Computed values

- 8-formula-unit KTaO₃ perovskite supercell with 1 Na substituted for K, stress-free, space group Pm-3m, pseudocubic axes a ≤ b ≤ c: PBEsol on r2SCAN+rVV10 geometries (remark: not checked against measurements) mean Born effective charge of K along a 1.15 e, mean Born effective charge of K along b 1.15 e, mean Born effective charge of K along c 1.15 e, mean Born effective charge of Na along a 1.16 e, mean Born effective charge of Na along b 1.16 e, mean Born effective charge of Na along c 1.16 e